Computed values

MACE-MPA-0 (machine-learned potential) run on Ru-Co-Ir compound RuCo4Ir3 (space group Pmmm) finished: lowest optical phonon at the zone centre (negative if imaginary) = 88.29 cm⁻¹
MACE-MPA-0 (machine-learned potential) run on Na2ZrTeO6 (space group R-3) finished: lowest optical phonon at the zone centre (negative if imaginary) = 49.21 cm⁻¹
HSE06+D3 run on C2H6O6 (space group P21/c), at 6 GPa finished: lowest optical phonon at the zone centre (negative if imaginary) = 68.41 cm⁻¹
vdW-DF-C09 run on La2GeBr2 (space group P-3m1) finished: lowest optical phonon at the zone centre (negative if imaginary) = 71.89 cm⁻¹
DFT-r2SCAN run on Cd4Cu3 (space group I4/mmm) finished: lowest optical phonon at the zone centre (negative if imaginary) = 42.26 cm⁻¹
MACE-MPA-0 (machine-learned potential) run on ordered Cd0.75Zn0.25S0.5Te0.5 (space group Pm) finished: lowest optical phonon at the zone centre (negative if imaginary) = 34.61 cm⁻¹
PBEsol+D3(BJ) run on As1 Cl1 Te1 (space group P3m1) finished: lowest optical phonon at the zone centre (negative if imaginary) = 116.0 cm⁻¹
SevenNet-l3i5+D3(BJ) (machine-learned potential) run on C20H14N2O8 (space group P-1), at 8 GPa finished: lowest optical phonon at the zone centre (negative if imaginary) = 77.23 cm⁻¹
EAM (force field) run on Pt-Pd-Cu compound Pt2Pd3Cu (space group P4/mmm) finished: lowest optical phonon at the zone centre (negative if imaginary) = 59.83 cm⁻¹
MACE-MPA-0 (machine-learned potential) run on Y4AlSb5 (space group I4/m) finished: lowest optical phonon at the zone centre (negative if imaginary) = -151.7 cm⁻¹
PET-OMAD-S (machine-learned potential) run on ordered SnZnSe0.5Te1.5 (space group Cmmm) finished: lowest optical phonon at the zone centre (negative if imaginary) = -69.12 cm⁻¹
DFT-PBEsol run on Li2HgGeS3Se (space group Cm) finished: lowest optical phonon at the zone centre (negative if imaginary) = 45.87 cm⁻¹
PET-OMAD-S (machine-learned potential) run on Au8Ag (space group I4/mmm) finished: lowest optical phonon at the zone centre (negative if imaginary) = 68.98 cm⁻¹
DFT-r2SCAN run on Cu2SrSe2 (space group P-3m1) finished: lowest optical phonon at the zone centre (negative if imaginary) = 42.96 cm⁻¹
EAM (force field) run on Pt-Cu-Al compound Pt4Cu3Al (space group I4/mmm) (remark: doubtful: it relaxed to a cell whose proportions differ from the given one's by over 8%) finished: lowest optical phonon at the zone centre (negative if imaginary) = 75.83 cm⁻¹
DFT-PBEsol run on Ag3 P1 S4 (space group P-43m) finished: lowest optical phonon at the zone centre (negative if imaginary) = 11.77 cm⁻¹
PET-MAD-S 1.6 (machine-learned potential) run on C1 Si6 V10 (space group P-31m) finished: lowest optical phonon at the zone centre (negative if imaginary) = 153.5 cm⁻¹
MACE-MPA-0+D3(BJ) (machine-learned potential) run on rhombohedral Lu6MoO12 finished: lowest optical phonon at the zone centre (negative if imaginary) = 79.28 cm⁻¹
PET-MAD-S 1.6 (machine-learned potential) run on radium magnesium bismuth hydride (RaMgBiH) (space group P3m1) finished: lowest optical phonon at the zone centre (negative if imaginary) = 54.73 cm⁻¹
MACE-MPA-0 (machine-learned potential) run on Ag-Cu-Al compound AgCu2Al3 (space group P-3m1) finished: lowest optical phonon at the zone centre (negative if imaginary) = 44.47 cm⁻¹
MACE-MPA-0 (machine-learned potential) run on Mn5Te4 (space group I4/m) finished: lowest optical phonon at the zone centre (negative if imaginary) = 63.47 cm⁻¹
DFT-PBEsol run on palladium platinum nickel silicide (PdPtNiSi3) (space group Pmm2) finished: lowest optical phonon at the zone centre (negative if imaginary) = 43.16 cm⁻¹
MEAM (force field) run on Mn-Fe-Co compound MnFe5Co6 (space group Cmmm) finished: lowest optical phonon at the zone centre (negative if imaginary) = 128.9 cm⁻¹
DFT-PBEsol run on silver thallium titanium sulfide (Ag3TlTiS4) (space group P-43m) finished: lowest optical phonon at the zone centre (negative if imaginary) = 40.36 cm⁻¹, mean electronic relative permittivity = 6.652, long-wavelength refractive index (mean over directions) = 2.579, birefringence (extraordinary less ordinary index) = 0.000